Simulation summary

* SnSi11 [P3m1], P(Si) defect (site 7 of 11), substitution level 1/44: DFT (r2SCAN) substitution energy 0.30 eV
* α-Si3N4 [P31c], O substituting for N (site 4 of 4), 1 in 16: DFT-PBEsol (remark: doubtful: it includes the strain energy of another functional's geometry) substitution energy 1.25 eV
* In4P3As [P1], Sn substituting for In (site 1 of 4), 1 in 16: SevenNet-l3i5 (machine-learned potential) substitution energy 0.48 eV
* polar orthorhombic hafnia [Pca21], Ti(Hf) defect, substitution level 1/8: DFT (r2SCAN) (remark: doubtful: it includes the strain energy of another functional's geometry) substitution energy 1.84 eV
* SnSi5C6 [Pm], Ga(Si) defect (site 1 of 5), substitution level 1/10: DFT (r2SCAN) (remark: doubtful: it includes the strain energy of another functional's geometry) substitution energy 2.33 eV
* LiF [Fm-3m], Se substituting for F, 1 in 16: DFT-PBEsol substitution energy 7.87 eV
* HfNI [R-3m], Y substituting for Hf, 1 in 8: r2SCAN+rVV10 (remark: doubtful: it includes the strain energy of another functional's geometry) substitution energy 0.46 eV
* Al4Sb3As [P-43m], Zn substituting for Al, 1 in 16: DFT (r2SCAN) (remark: doubtful: it includes the strain energy of another functional's geometry) substitution energy 0.76 eV
* Ba2PbHfO6 [Fm-3m], Ta(Pb) defect, substitution level 1/4: PET-MAD-S 1.6+D3(BJ) (machine-learned potential) substitution energy -7.88 eV
* C15 CaAl2 [Fd-3m], Ge substituting for Al, 1 in 16: PET-MAD-S 1.6 (machine-learned potential) substitution energy -0.27 eV
* ordered Ba0.5Sr0.5Al4 [C2/m], In(Al) defect (site 3 of 3), substitution level 1/24: DFT-PBEsol substitution energy -0.06 eV
* PdCd3 [Pm-3m], Pt(Pd) defect, substitution level 1/8: MACE-MPA-0 (machine-learned potential) substitution energy 0.17 eV
* Pt3Bi2S2 [I213], B substituting for S, 1 in 8: revPBE (remark: doubtful: it includes the strain energy of another functional's geometry) substitution energy 2.00 eV
* PbSi4Ge5 [I-4m2], C(Ge) defect (site 1 of 3), substitution level 1/25: DFT-PBE substitution energy 1.63 eV
* ordered WS1.5Se0.5 [P3m1], In(W) defect (next to 6 S), substitution level 1/8: MACE-MPA-0+D3(BJ) (machine-learned potential) substitution energy 3.77 eV
* ZrCuSiAs [P4/nmm], Ta(Zr) defect, substitution level 1/8: PET-MAD-S 1.6 (machine-learned potential) substitution energy 1.57 eV